Simulation summary

Crystal & Symmetry & Case & Method & Result \\
\hline
PPd$_3$Pt & C2/m & (110)-oriented surface, 10.6 Å thick film & rev-vdW-DF2 & calculated band gap E$_g$ 0.00 eV \\
CdHgTe$_4$Zn$_2$ & Amm2 & neutral native tellurium interstitial, 32 atoms per supercell & PBEsol & calculated gap between the highest occupied and lowest unoccupied levels 0.000 eV \\
Al$_5$Mn$_2$ & R$\bar{3}$m & - & mTASK & density of states within about 0.4 eV of the Fermi energy 0.344 states/eV per atom \\
AuBr$_4$Cs$_5$ & I4/mmm & - & AM05 & hole effective mass (harmonic mean over directions) 0.954 m_0 \\